Q: What does DFT (r2SCAN) give for an O atom (bonded to 2 In and 1 Ga; 3.83 Å from the defect) at interstitial H (charge -1; as a hydroxyl; nearest metals Ga at 2.5 Å, In at 2.7 Å, In at 3.0 Å, In at 3.0 Å and In at 3.3 Å) in amorphous In-Ga-Zn oxide (In:Ga:Zn = 3:1:1) (remark: such values missed their lab check; a learned potential made the glass; it may ionize in a larger cell; metals trap two of the electrons, and in HSE06 such forms are almost never as stable as charge +1; includes a lasting rearrangement of the glass)?
A: The quadrupole coupling C_Q of ¹⁷O is 3.48 MHz and the field-gradient asymmetry η is 0.82.

Task: estimate the r2SCAN-D4//ωB97X-D3(BJ) result for the gas-phase dissociation InMe2(NiPr2) → InMe(NiPr2) + CH3 (remark: not checked against measurements).
Answer: bond dissociation energy at 0 K 2.41 eV

Task: estimate the rev-vdW-DF2 with HSE06 band edges result for the point defect La_Zr in baddeleyite (ZrO2) (chemical potentials referenced to the elemental phases) (remark: not checked against measurements).
Answer: formation energy with Fermi level in mid gap 2.00 eV and most stable charge with Fermi level in mid gap -1 e

Task: estimate the PBEsol ΔSCF on HSE06 geometries result for a Ga atom (bonded to 3 N at 1.85 to 1.87 Å; 2.3 Å from the defect's centre; 1.2 Å into the GaN from the interface at the Ga face (0001) of GaN) at a Ga dangling bond (backed by three N) with added H (charge +2; 1.1 Å into the amorphous SiO2 from the interface at the Ga face (0001) of GaN) in a stack of slab of GaN with SiO2-covered polar faces (remark: atoms' shifts narrowly missed their lab check; one small model of the interface; the passivant doesn't stay bonded at the defect; a bond of the stack has broken; the defect has rebonded away from its first site).
Answer: core-level Ga 2p binding-energy shift (relative to the mean line inside the GaN without the defect) 1.48 eV, initial-state part of the Ga 2p shift (relative to the mean line inside the GaN without the defect) 1.51 eV and final-state (screening) part of the Ga 2p shift (relative to the mean line inside the GaN without the defect) -0.03 eV

Task: estimate the scalar-relativistic r2SCAN result for an isolated Si⁰–Sr⁰ atom pair (lowest state found, impact parameter b = 0, vs. E_cm) (remark: not checked against measurements).
Answer: distance of closest approach (at 1 eV) 2.088 Å, distance of closest approach (at 3 eV) 1.898 Å, distance of closest approach (at 10 eV) 1.604 Å, distance of closest approach (at 30 eV) 1.333 Å, distance of closest approach (at 100 eV) 1.035 Å and distance of closest approach (at 300 eV) 0.749 Å

Q: What does ωB97M-V//ωB97X-D3(BJ) give for the gas-phase dissociation Mn(EtCp)2⁺ → Mn(EtCp) + EtCp⁺ (remark: not checked against measurements; far from the other functionals; a ground state's spin is unsure)?
A: The dissociation energy at 0 K is 5.05 eV.

Q: What does DFT (r2SCAN) give for an O atom (bonded to 1 In, 2 Ga and 1 Zn; 2.54 Å from the defect) at an O vacancy holding two H (charge 0; as two H on metals; the missing O was bonded to 3 In and 1 Zn; nearest metals Zn at 1.9 Å, In at 2.2 Å, In at 2.2 Å, In at 2.3 Å and Ga at 3.1 Å) in amorphous InGaZnO4 (cooled at 3 K/ps) (remark: such values missed their lab check; a learned potential made the glass)?
A: The quadrupole coupling C_Q of ¹⁷O is 2.97 MHz and the field-gradient asymmetry η is 0.27.

Q: What does binary-encounter-Bethe (BEB) theory on Hartree-Fock orbitals with an ωB97M-V threshold give for gaseous Ti(C5Me5) (name: (pentamethylcyclopentadienyl)titanium) (remark: not checked against measurements; Hartree-Fock's electronic state may differ from DFT's; a ground state's spin is unsure)?
A: The total electron-impact ionization cross section at 8 eV is 1.85 Å², the total electron-impact ionization cross section at 10 eV is 3.44 Å², the total electron-impact ionization cross section at 12 eV is 4.93 Å², the total electron-impact ionization cross section at 15 eV is 7.20 Å², the total electron-impact ionization cross section at 20 eV is 12.8 Å² and the total electron-impact ionization cross section at 30 eV is 20.8 Å².

Task: estimate the RPBE result for one Ir adatom on the W(110) surface biaxially compressed by 1.5% (remark: not checked against measurements).
Answer: hopping diffusion barrier in the easiest direction 0.858 eV

Task: estimate the r2SCAN-D4//ωB97X-D3(BJ) result for the gas-phase ligand-exchange reaction In(CH3)3 + SiCl4 → In(CH3)2Cl + SiCl3CH3 (remark: not checked against measurements).
Answer: activation enthalpy at 298 K (from separated reactants, singlet path) 89.0 kJ/mol

Q: What does DD-r2SCAN give for the point defect Rh_Si in beta-Si3N4 (N↑ − N↓ equivalent to 1 μB at q = 0 and 2 μB at q = -1) (remark: such values missed their lab check)?
A: The emission width at 0 K (electron capture at charge 0) is 0.52 eV and the emission width at 0 K (hole capture at charge -1) is 0.49 eV.

Q: What does DFT (PBEsol) give for an isolated aluminum adatom on Ru(0001) at full hydrogen coverage of the fcc hollows (not reacted with the substrate) (remark: the same calculation in r2SCAN+rVV10 missed its lab check)?
A: The binding energy against the free atom (positive if bound) is 3.10 eV.

Task: estimate the r2SCAN + one-dimensional multiphonon theory with HSE06 coupling result for the point defect In_Si in 4H-SiC (hexagonal Si site, spin moment 1 μB in charge state 0 and 0 μB in charge state -1) (remark: from an extrapolated curve; near or past the s-wave limit, so it only shows fast capture; such values missed their lab check badly, and real capture can be far faster).
Answer: direct multiphonon capture cross-section at 300 K (hole capture at charge -1) 1.9e-13 cm²

Task: estimate the DFT (r2SCAN) result for an O atom (bonded to 1 In, 1 Ga and 1 Zn; 3.28 Å from the defect) at an O vacancy (charge 0; the missing O was bonded to 2 In and 2 Zn; nearest metals In at 1.6 Å, Zn at 1.8 Å, Zn at 2.1 Å, In at 2.3 Å and Ga at 3.7 Å) in In-Ga-Zn oxide (amorphous, 5:1:6 metal atomic ratio) (remark: such values missed their lab check; a learned potential made the glass).
Answer: quadrupole coupling C_Q of ¹⁷O 6.20 MHz and field-gradient asymmetry η 0.45

Task: estimate the transition-state theory on HSE06-D3(BJ)//r2SCAN+rVV10 with a CCSD(T) cluster correction result for the etch step (*O)2(*S)SiF + HF(g) + H2O(g) → (*O)2SiF2 + *SH + H2O(g) (HF breaking the Si-S back bond, with H2O as the proton's relay; S in place of one of the site's O neighbours) on α-cristobalite SiO2(101) slab terminated by 4.9 single Si–OH groups per nm² of surface (periodic slab with a lateral area of 1.63 nm²) (remark: r2SCAN+rVV10 missed its lab check on barriers; the products lie above the transition state).
Answer: log10 of the rate constant of crossing the barrier in s⁻¹ (from the adsorbed state, 25 °C) -7.8, log10 of the rate constant of crossing the barrier in s⁻¹ (from the adsorbed state, 250 °C) 0.6 and log10 of the rate constant of crossing the barrier in s⁻¹ (from the adsorbed state, 600 °C) 5.2

Task: estimate the ωB97M-V//r2SCAN+rVV10 result for the reaction GeH4(g) + Cl* → GeH3* + HCl(g) (exchange with a surface group; the two bonds swap partners) at a surface Si atom on Cl-terminated Si(110) (1.25 nm² slab cell) (remark: not checked against measurements; includes a rearrangement after desorption; includes the strain of a crowded layer).
Answer: desorption energy of the gaseous product -2.31 eV